Calculated properties

Q: What does PET-OMAD-S (machine-learned potential) give for Cd substituting for In in CuAu-ordered CuInS2 in P-4m2 (1 in 8)?
A: The substitution energy is 0.19 eV.

Task: estimate the HSE06 result for Ga4ZnGeN6 in Cm, monoclinic.
Answer: calculated widest gap near the Fermi level 2.682 eV and calculated gap between filled and empty levels 2.682 eV

Q: What does PBEsol give for a Sn dopant on an In site in indium monobismuthide in P-6m2, hexagonal (1 in 18) (remark: doubtful: the cells may differ in a second way, such as a distortion that only some of them made, so their differences needn't come from the stated change)?
A: The density of states within about 0.4 eV of the Fermi level is 0.515 states/eV per atom.

Q: What does r2SCAN+SOC give for a vanadium dopant on a Ta site in MoW3Nb3Ta in R3m, rhombohedral (1 in 4)?
A: The density of states within about 0.4 eV of the Fermi level is 0.738 states/eV per atom.

Q: What does r2SCAN give for Zr substituting for Ti (3-fold site) in Ti3GaN2 in P63/mmc (1 in 24)?
A: The lattice constant a is 3.010 Å, the lattice constant c is 18.17 Å, the mean distance from the doped site to its 3 nearest neighbours is 2.198 Å and the change in volume per atom is 1.105 %.

In the lab, FePt (CuAuI type, P4/mmm) shows an ordered moment of 2.8 μB (for Fe, 300 K, ordered, moment parallel to c, neutron diffraction).
Task: estimate the HSE06 result for FePt in Pmma, orthorhombic.
Answer: density of states within about 0.4 eV of the Fermi level 0.423 states/eV per atom, spin polarisation near the Fermi level -49.23 % and largest spin moment on one atom 3.474 μB

Task: estimate the HISS result for Pd2Nb3 in I4/mmm, tetragonal.
Answer: calculated band gap 0.00 eV

Task: estimate the HSE06 result for the (110) surface of LaCu2SnSb in P4/nmm (6.6 Å film).
Answer: density of states within about 0.2 eV of the Fermi level 0.272 states/eV per atom